Calculations on Mn2Au3Al in No. 99 with r2SCAN yield a lattice constant a of 3.436 angstrom, a c lattice constant of 8.400 angstrom, a ρ_calc of 12.19 g/cm^3, a mean distance to the closest neighbouring atom of 2.707 angstrom and a minimum distance between any two atoms of 2.684 angstrom.
Calculations on a neutral Ge-on-Mn antisite in MnGeO3 in Cmcm (30-atom cell, from the pure elements) with r²SCAN-L (remark: not the ground state; doubtful: it includes the strain energy of another functional's geometry) yield a formation enthalpy of 1.84 eV.
With r²SCAN+D3(BJ)-ATM, we obtain for germanium on the phosphorus site (Ge_P) in wurtzite-derived Zn2PN3 (1 in 6) (remark: doubtful: the moment doesn't fit the electron count, so bands are partly filled on this k-mesh) a net spin magnetisation per cell of 0.523 μB and a maximum local spin moment of 0.063 μB.
Calculations on the (001) surface of Ti5VGa6 in No. 71 (5.8 Å film) with HSE06 (remark: doubtful: it includes the strain energy of another functional's geometry) yield an E_surf of 1.66 J/m2.
When undoped MoO3 (α) is measured, the band gap is 3.0 eV (approximate, reported values vary from 2.7 to 3.2 eV). With vdW-DF2, we obtain for Se substituting for Mo in MoO3-II in P21/m (12.5% Se) (remark: doubtful) a calculated widest gap in the density of states around EF of 1.616 eV.
Calculations on neutral antisite antimony on the indium sublattice (Sb_In) in InAl3P2Sb2 in No. 156 (32-atom cell, from the pure elements) with LDA (remark: doubtful: it includes the strain energy of another functional's geometry) yield a formation enthalpy of 1.74 eV.
With r2SCAN, we obtain for the (11-20) surface of Zr4CN3 in P-3m1 (6.4 Å film) a mean distance to the closest neighbouring atom of 2.151 angstrom, a film thickness (nucleus to nucleus) of 4.769 angstrom and a minimum distance between any two atoms of 2.076 angstrom.
With WC, we obtain for the (11-20) surface of MgGeSb2 in No. 156 (8.9 Å film) a VBM depth below vacuum of 4.75 eV.
Calculations on the (010) surface of CaNi2In2 in C2/m (9.9 Å film) with PET-OMat-S (machine-learned potential) yield an E_surf of 0.94 J/m2.
With optB88-vdW, we obtain for the (100) surface of ZrRuAl in Cmcm (8.2 Å film) a density of states N(E) averaged over approximately EF ± 0.2 eV of 0.629 states/eV per atom.
Calculations on nitrogen on the oxygen site (N_O) (next to 2 Cd, 1 Ga and 1 In) in CdInGaO4 in No. 8 (1 in 16) with HSE06 yield a calculated widest gap in the density of states around EF of 1.633 eV, a calculated energy gap between occupied and unoccupied states of 1.633 eV, a net spin magnetisation per cell of 1 μB and a maximum local spin moment of 0.668 μB.
Calculations on Co4Fe4PdPt3Ni4 in No. 12 with EAM (force field) yield a compression modulus of 181 GPa.
Calculations on the (001) surface of Ta4Pd in Fmmm (11.1 Å film) with r2SCAN yield a mean distance to the closest neighbouring atom of 2.754 angstrom, a film thickness (nucleus to nucleus) of 8.656 angstrom and a minimum distance between any two atoms of 2.744 angstrom.
With PBEsol, we obtain for TiNb7 in I4/mmm a density of states N(E) averaged over approximately EF ± 0.2 eV of 1.629 states/eV per atom, a shear modulus (VRH average) of 26.57 GPa, an aggregate Young's modulus Y (VRH) of 75.82 GPa, a C11 of 210.0 GPa, a C12 of 173.4 GPa and a C13 of 135.2 GPa.
With PBEsol, we obtain for the (110) surface of Y3ZnGa2 in No. 123 (7.4 Å film) (remark: doubtful: the cell's symmetry or starting geometry may have kept it from a lower structure) a work function Φ of 3.66 eV.
Calculations on the (11-20) surface of LaScNi2Ga2 in P-3m1 (8.5 Å film) with r2SCAN yield an E_surf of 1.47 J/m2.